Computed values

* unsupported ultrathin film of alpha-phase Ga2O3 (corundum, R-3c) consisting of 3 cation layers parallel to (10-10), clean slab, indexed to a 5.0 × 5.0 × 13.4 Å bulk cell: r²SCAN+rVV10 (remark: not checked against measurements; the film left that phase as it relaxed, and what it became depends on the search) mean cation Bader charge in cation layer 1 (counted from the face with the higher vacuum level) 1.89 e, mean cation Bader charge in cation layer 2 (counted from the face with the higher vacuum level) 1.90 e, mean cation Bader charge in cation layer 3 (counted from the face with the higher vacuum level) 1.86 e
* freestanding Hf0.5Zr0.5O2 membrane with (100) faces and 6 cation layers, derived from the antipolar orthorhombic Pbca polymorph, orientation given in the axes of a 10.0 × 5.2 × 5.1 Å cell, Hf planes alternating with Zr planes, 2 HCl per surface, in-plane cell area 27 Å²: r²SCAN+rVV10 (remark: not checked against measurements) mean cation Bader charge in cation layer 1 (counted from the surface, mean of both faces) 2.62 e, mean cation Bader charge in cation layer 2 (counted from the surface, mean of both faces) 2.67 e, mean cation Bader charge in cation layer 3 (counted from the surface, mean of both faces) 2.67 e
* a free-standing (001) film of 6 cation layers cut from tetragonal (P42/nmc) HfO2, indexed on a 3.6 × 3.6 × 5.2 Å cell, with 2 H2O taken up on each face per 25 Å² cell: r²SCAN+rVV10 (remark: not checked against measurements; the film left that phase as it relaxed, and what it became depends on the search) mean cation Bader charge in cation layer 1 (counted from the surface, mean of both faces) 2.64 e, mean cation Bader charge in cation layer 2 (counted from the surface, mean of both faces) 2.65 e, mean cation Bader charge in cation layer 3 (counted from the surface, mean of both faces) 2.65 e
* vacuum-separated ZrO2 (111) slab containing 6 cation planes and constructed from the non-centrosymmetric orthorhombic structure (space group Pca2_1), polar along c, added OH⁻/H⁺ ion pairs at 1 per 46 Å² cell, anion on the positive face and cation on the negative: r²SCAN+rVV10 (remark: not checked against measurements) mean cation Bader charge in cation layer 1 (counted from the polarization's positive face) 2.65 e, mean cation Bader charge in cation layer 2 (counted from the polarization's positive face) 2.68 e, mean cation Bader charge in cation layer 3 (counted from the polarization's positive face) 2.68 e, mean cation Bader charge in cation layer 4 (counted from the polarization's positive face) 2.68 e, mean cation Bader charge in cation layer 5 (counted from the polarization's positive face) 2.68 e, mean cation Bader charge in cation layer 6 (counted from the polarization's positive face) 2.65 e